Simulation summary

Calculations on KPtTlH6 (F-43m) with r²SCAN with spin-orbit coupling yield a valence-band-edge valley splitting calculated with r²SCAN of 234 meV.